Simulation summary

YRhAl5 (P4/mmm); r2SCAN meta-GGA; formation energy -0.7 eV atom⁻¹
Mn2SnO6 (P-31m); r2SCAN+U; bulk modulus B_0 226 GPa
Fe2Ni3Cu (Cmmm); DFT (PBEsol); e-ph-limited resistivity at 300 K, minimised over current direction 3.09 μΩ·cm; average transport spin polarization P (phonon scattering only) 92 %; absolute value of the average spin polarisation of the phonon-limited current 92 %; maximum spin polarization of the phonon-limited current over all directions 94 %
Sc2Os3Si (10-11) (P6_3/mmc); r2SCAN meta-GGA; work function Φ 3.5 eV
LuBi3O6 (Pc), wavelength: 193; HSE06 with independent particles; linear absorption coefficient at a wavelength of 193 nm from HSE06 hybrid-functional bands 83.40 per μm; HSE06 high-frequency dielectric constant in the independent-particle approximation 5.21; V_d (HSE06 bands) 18.8
Pd4O2BrCl3 (Imm2); r2SCAN meta-GGA; ρ 5.28 g/cm³; decomposition energy (negative if stable) 32 meV/atom; cohesive energy E_c 3.30 eV atom⁻¹
CuZn2GaTe4 (110) (I-4); r2SCAN meta-GGA (remark: may be polar); surface energy 0.4 J/m^2
CrVO4-type InPO4, wavelength: 193, thickness: 2000, diameter: 80, bias: 5, gap: HSE06, bands: semilocal; a photodiode's simulation (drift-diffusion, with HSE06's gap and AMSET on r2SCAN's bands); photodiode 3 dB bandwidth 3.72 GHz; quantum efficiency under 193 nm illumination 100 %; bandwidth-efficiency product (BEP) 3.71 GHz; saturation photocurrent per unit area 381.9 A/cm²
Bi3Co2NbO9 (P2_1/c); r2SCAN+U; bulk modulus B_0 122 GPa
Tl3Ta2O6 (P63/mcm); r2SCAN+rVV10; optical transmission window width above the lowest-energy plasmon 0.00 eV; width of the spectral range with hyperbolic behavior 1.45 eV; CIELAB chroma C*_ab 4; CIE 1976 lightness (L*) 72; a* value 0.00; b* component in CIE L*a*b* color space 4
Li3Rh2 (P6_3/mmc); r2SCAN meta-GGA; formation energy -0.1 eV atom⁻¹
Tl3InSb2Te2Se4 (P2/m); r2SCAN meta-GGA; average volume per atom 32 Å³ per atom
CaAgNiReO6 (P2_1); r2SCAN+U; ρ 7.15 g/cm³; decomposition energy (negative if stable) 49 meV/atom
Cs2ZnAlAs2I (I-4m2), temperature: 300; r2SCAN meta-GGA; LTC in the direction of easiest heat flow at 300 K from the phonon Boltzmann equation at the r2SCAN level 1.92 W/(m K); lattice contribution to the thermal conductivity at 300 K (directional average, single isotope per element, r2SCAN + BTE) 1.51 W/(m K); Γ_4ph/Γ_total of heat-carrying phonons (r2SCAN, 300 K) 19 %; phonon mean free path at 50% cumulative lattice thermal conductivity at 300 K (BTE, r2SCAN) 7.6 nm; lattice thermal conductivity along the a axis at 300 K from the Boltzmann transport equation with r2SCAN 1.92 W/(m K); r2SCAN lattice thermal conductivity κ_L in the b direction at 300 K from the phonon Boltzmann equation 1.92 W/(m K)
CaLaSe2 (P4/mmm); r2SCAN meta-GGA; net magnetization 0.0 μB/atom
LiHf2ZrN4 (P4/mmm); r2SCAN meta-GGA; ρ 9.50 g/cm³; decomposition energy (negative if stable) 58 meV/atom; cohesive energy E_c 6.66 eV atom⁻¹; N(E_F) 0.12 per eV per atom
K2Cu3Se3 (P4/nmm); r2SCAN+rVV10; average volume per atom 21 Å³ per atom
CdZnInOF5 (Pc); r2SCAN+rVV10; conduction-band density of states effective mass 0.38 m_e; density of states effective mass of holes m_dh 13.62 m_e; closest approach in energy of the next band to the lowest conduction band in the vicinity of the CBM 1.96 eV; electron effective mass in the lightest direction 0.37 m_e; maximum directional electron effective mass 0.41 m_e; abs(E_c↑ − E_c↓) 0.00 eV
Mo7Tc (Im-3m), spin-orbit: if heavy; anisotropic Eliashberg theory in r2SCAN; superconducting transition temperature from anisotropic Eliashberg theory in r2SCAN, including any correction for spin-orbit coupling 10.4 K
Cs4Na2Y2(O2)F10 (Fmmm); the Bethe-Salpeter equation for an X-ray absorption spectrum (on r2SCAN's bands); BSE absorption cross-section at the first O K-edge peak 5.74 Mb
tetragonal PbTiO3; r2SCAN meta-GGA; optical dielectric constant 5.94; lowest optical phonon frequency at Γ 99 1/cm; highest zone-centre vibrational frequency including the LO shift 860 1/cm [lab value: electronic permittivity 6.25]
Cd4SeS3 (I-42m); HSE06 hybrid DFT; calculated E_g (direct) 1.93 eV; calculated E_g^SOC 1.87 eV
Rb3LuGe2O7 (10-11) (P6_3/mmc); r2SCAN meta-GGA (remark: may be polar); surface energy 1.0 J/m^2
BaZnO2 (P3_121); r2SCAN meta-GGA; hydrostatic piezoelectric coefficient d_h 0.0 pC/N; largest shear piezoelectric strain constant 22.9 pC/N; max. thickness-shear k² 12.6 %